Simulation summary

DFT (r2SCAN) gives BaSrSeSO8 (#156) ((10-10) biaxial strain, ε_∥ = +1%, ε_⊥ = 0) a lowest q = 0 optical phonon frequency ν_opt (minus sign if imaginary) of -48.79 1/cm, a mean high-frequency relative permittivity of 2.415 and a mean long-wavelength refractive index of 1.554.
r2SCAN+D3(BJ) predicts that TiF (#166) ((0001) biaxial strain, ε_∥ = +2%, ε_⊥ = 0) has a lowest q = 0 optical phonon frequency ν_opt (minus sign if imaginary) of 151.8 1/cm.
GFN1-xTB (tight binding) predicts that Rh7Al (#225) has a V/N of 13.5 Å³/atom.
DFT (PBEsol) gives BaGeP2Se8 (#12) a D(E) averaged from about 0.4 eV below to about 0.4 eV above E_F of 0.316 states/eV per atom.